First-principles data

formula  symmetry  case  method  remark  result
Ta(110) with one top-layer Ta atom replaced by Zn  -  -  r2SCAN+rVV10 on rescaled rev-vdW-DF2 geometries  the same calculation in rev-vdW-DF2 missed its lab check on pure metals  substitution energy of Zn for Ta relative to bulk Zn and bulk Ta -0.34 eV; segregation energy relative to the equivalent site 4.6 Å below the surface (negative if this site is favored) -0.69 eV
alpha-quartz SiO2  -  F_{O}-As_{Si} associate, charge -1, spin 1/2, about C1 symmetry, nucleus: O with 2 Si at 1.60 to 1.61 Å, 3.45 Å from the atom with the most spin  r2SCAN on HSE06 geometries  this charge is never the stable one; in a test radical the isotropic part was over 25% off the all-electron value  Fermi contact hyperfine coupling a_iso of ¹⁷O -11.0 MHz; axial component of the ¹⁷O hyperfine tensor, (A∥ − A_iso)/2 -1.00 MHz
surface-bound SiCl2I on silicon-terminated CoSi2(111)  -  -  rev-vdW-DF2  -  smallest bond length between Si of the adsorbate and Co of the surface 2.28 Å; r(Cl–Si) within the adsorbate 2.10 Å; r(Si–I) within the adsorbate 2.53 Å
Al,Ge-codoped polar orthorhombic (Pca2_1) HfO2 with Al on 12.5% and Ge on 6.25% of the cation sites and compensating vacancies on 3.12% of the O sites  -  σ = 0, Hf26Al4Ge2O62 SQS (one configuration), monodomain, direction 1 = longest axis, direction 3 = +P defined from the fluorite structure  r2SCAN+rVV10  the polar phase is strongly distorted  clamped-ion piezoelectric constant e33 0.35 C m⁻²; ion-relaxation contribution to e33 -1.47 C m⁻²; clamped-ion elastic constant C33 462 GPa
Co  Fm-3m  free-standing 0.73 nm diameter [100] nanowire, 14 atoms per repeat  DFT-PBEsol  -  density of states at the Fermi level 1.03 states/(eV atom)
gas-phase dissociative electron attachment e⁻ + WOCl4(PMe3) → WOCl3(PMe3) + Cl⁻  -  -  PBE0-D3(BJ)//ωB97X-D3(BJ)  not checked against measurements  thermochemical reaction threshold ΔE(0 K) -1.30 eV
MgO  Fm-3m  point defect B_{Mg}, charge +1, atom: O with 5 Mg at 2.00 to 2.06 Å, 2.9 Å from the defect  r2SCAN ΔSCF  such values missed their lab check  O 1s binding energy shift with respect to the pristine bulk -0.39 eV; O 1s BE shift due to initial-state effects, relative to the perfect lattice -0.43 eV; final-state relaxation contribution to the O 1s BE shift from the perfect-lattice value 0.04 eV
rutile TiO2 with 1 Ti replaced by Zn and 1 oxygen vacancy in a supercell of 8 formula units  -  stress-free monoclinic cell (Cm), most stable ordering examined, axes of the rutile prototype with a ≤ b, constant-strain values for one domain at 0 K  DFT (LDA)  the same calculation in r2SCAN+rVV10 missed its lab check; the cell is polar, so this may be a frozen ferroelectric's response; undoped rutile TiO2 comes out much too soft  average static dielectric constant 63.9; static κ along the a axis 57.6; static κ along the b axis 57.6; static permittivity εc 76.6
C at the Σ13 (320)[001] symmetric tilt grain boundary in fcc Cu  -  one solute atom per 0.69 nm²  DFT-PBEsol  only its sign in r2SCAN was checked against measurements  effect of solute on work of separation, per solute atom, Rice-Wang (positive = cohesion-enhancing, negative = embrittling), without solute rearrangement to other surface sites 0.00 eV
P–Ge pair (neutral atoms, isolated)  -  lowest potential curve found, separated-atom asymptote set to zero  scalar-relativistic Hartree-Fock  not checked against measurements  interatomic potential at 0.5 Å 957.6 eV; interatomic potential at 0.6 Å 541.7 eV; interatomic potential at 0.7 Å 306.9 eV; interatomic potential at 0.8 Å 183.4 eV; interatomic potential at 0.9 Å 115.9 eV; interatomic potential at 1 Å 76.06 eV
a-HfO2 slab with 6.7 surface OH per nm²  -  reaction O-[C4H12NSi]* + Hf(MeCp)2Me(OMe) → O-Hf(MeCp)2(OMe)* + [C4H12NSi]Me (Hf(MeCp)2Me(OMe) = methoxo(methyl)bis(methylcyclopentadienyl)hafnium) at a full inhibitor layer of bis(dimethylamino)dimethylsilane (bound by SiMe2(NMe2)2 + H* → SiC4H12N* + C2H7N; 1.7 per nm²), in-plane cell area 1.19 nm², pressure of the gas 10 Pa  transition-state theory on ωB97M-V//r2SCAN+rVV10  not checked against measurements; from a constrained structure, not a true saddle; one patch of a glass that a learned potential made; other bonds change too; the final products' energy is unknown; with estimated vibrations  lg(r_net / s⁻¹) per site, competing pathways excluded, T = 150 °C -42.3; lg(r_net / s⁻¹) per site, competing pathways excluded, T = 250 °C -35.0; lg(r_net / s⁻¹) per site, competing pathways excluded, T = 350 °C -30.0
3C-SiC (F-43m) with Bi on 3.7% of the Si sites (1.8×10²¹ cm⁻³)  -  periodic array of neutral dopants, at the undoped r2SCAN lattice, no spin-orbit coupling  HSE06 on r2SCAN geometries  not checked against measurements  Fermi energy EF above the conduction-band minimum (CBM) 0.728 eV
splitting of PtF(g) into atomic platinum and atomic fluorine  -  -  ωB97M-V//ωB97X-D3(BJ)  not checked against measurements; a ground state's spin is unsure  bond dissociation energy at 0 K 3.61 eV
GaInZnO4  R3m  point defect Sn_{In}  DD-RSH-CAM  -  distance between Sn and its nearest neighbor O in the +1 charge state 2.07 Å; magnitude of the Sn displacement from its lattice site for defect charge +1 0.01 Å
gas-phase dissociative ionization e⁻ + Si(OH)(OEt)3 → Si(OEt)3⁺ + OH + 2 e⁻  -  -  r2SCAN-D4//ωB97X-D3(BJ)  not checked against measurements  thermochemical reaction threshold ΔE(0 K) 11.53 eV
near-interface Si dangling bond with two C and one N back-bonds at nitrided SiO2 on 4H-SiC(11-20)  -  0.6 Å into the 4H-SiC from interface 1, total charge 0, reaction: Si• + H2 → Si-H + H  DFT-r2SCAN  one path at one site in one model; a doubtful saddle; no saddle lies above both ends; the same calculation in HSE06 missed its lab check  ΔETS vs. DB⁰ + H2(g) 0.70 eV
a-SiCN:H with 39 at.% H (modeled as Si36N22C28H54)  -  one CO molecule, bottleneck in one cell, ring of 13 Si + 10 C + 3 N, center 1.81 Å from the closest atom of the pristine glass, closest contact d(O–H) = 2.27 Å  r2SCAN+rVV10  not checked against measurements; the glass is a bond-switching model; for the intact gas, which may also react with the glass  overall permeation barrier along the optimal minimum-energy path (MEP) through the glass, referenced to the isolated gas species 0.41 eV; percolation barrier for diffusion through the glass, measured from the deepest site 0.72 eV; ΔZPE (permeation barrier) 0.04 eV
baddeleyite (ZrO2)  -  point defect S_{O}, 4e Wyckoff site with mixed coordination by zirconium (3) and oxygen (1), ⟨d⟩ = 2.21 Å over all neighbours  G0W0 from r2SCAN + r2SCAN relaxation energies  the host's gap may be too narrow; the carriers probably lie mostly on the host's atoms; not converged with the cell's size; not checked against measurements  (2+/0) level relative to the valence band maximum 2.09 eV
a-InZnO (In:Zn = 1:3)  -  O atom (bonded to 2 In and 2 Zn; 3.77 Å from the defect) at interstitial H (charge +1; as a hydroxyl; nearest metals Zn at 2.4 Å, Zn at 2.4 Å, Zn at 2.4 Å, In at 2.5 Å and In at 2.7 Å)  DFT-r2SCAN  not checked against measurements; a learned potential made the glass; without the cell's charged background, about 0.2 eV higher per unit of positive charge; with the core hole its sign may differ  initial-state O 1s core-level binding energy shift relative to the O average in the defect-free film 0.06 eV; O 1s binding energy shift in the initial-state approximation, relative to the same atom without the defect 0.08 eV
the reaction AlH3Cl* → AlH2Cl* + H* on Al-terminated Al3Ta(110)  -  -  RPBE//rev-vdW-DF2  -  forward activation barrier from the adsorbed reactant 0.14 eV
titanium impurity at the (10-11)[1-210] symmetric tilt boundary in hexagonal close-packed ruthenium  -  X_Ru substitutional at the GB, distance to GB plane 2.3 Å, one X atom per 0.66 nm²  DFT-r2SCAN  this method missed its lab check  segregation energy from substitutional solution in bulk ruthenium (negative when the solute is bound) -0.12 eV
a free-standing (111) film of 5 cation layers cut from polar orthorhombic (Pca21) Hf0.5Zr0.5O2  -  polar axis c, Hf and Zr in alternate planes, with 1 × (O replaced by 2 Cl) on each face per 45 Å² cell  r2SCAN+rVV10  not checked against measurements; includes the effect of the field from its faces' net charge; it may have no barrier to the lower form; only metastable  area-normalized excess energy ΔE/2A (average of both faces, relative to the crystal and free HCl and H2O at 0 K) 0.965 J/m^2; energy measured from bulk monoclinic (P21/c) and reservoirs of free HCl and H2O at 0 K 312.1 meV per cation; ΔE_rxn per O exchanged for 2 Cl (clean-slab reference, HCl consumed, H2O formed, negative if favored) -1.975 eV; E − E_min (E_min: lowest energy found for this film) 12 meV per cation
Si(100)-2×1 saturated with one OH and one H per dimer (OH groups aligned on one side of the row)  -  band of the symmetric C-H stretch of CH2 bonded to C and N (the lower in wavenumber of 2 such; one mode per cell) at the reacting site after the step O-H* + Hf(NEtMe)4 → O-Hf(NEtMe)3* + HNEtMe, cell area 1.2 nm²  r2SCAN+rVV10  the product may have lower forms  ω_harm 2920 cm-1; fundamental frequency in the Morse oscillator model 2780 cm-1; harmonic frequency ω of the deuterated analog (D for H) 2121 cm-1
Hf–N bond cleavage in Hf(OH)3-NH2 (a cluster model of the oxidized hafnium nitride surface) by F⁻ in aqueous solution  -  pathway with the entering group first bound to the metal, at 1 M etchant with 3 more explicit waters  ωB97M-V/SMD//B3LYP-D4  this method missed its lab check; includes the metal's uptake of water; the metal may hold too few waters  G(reactant complex) − G(separated reactants) at 25 °C -109.4 kJ mol⁻¹; Gibbs free energy of the first transition state (Hf-F bond formation) relative to the separated reactants at 25 °C -80.7 kJ mol⁻¹; free energy at 25 °C of the intermediate with the bond unbroken and a new non-aqua ligand on the metal centre, relative to the isolated reactants -146.5 kJ mol⁻¹; Gibbs energy at 25 °C of the second transition state, where the hafnium–nitrogen bond breaks, referenced to infinitely separated reactants -100.6 kJ mol⁻¹; relative free energy of the product complex (PC) at 25 °C, with the sum of the isolated reactants set to zero -129.6 kJ mol⁻¹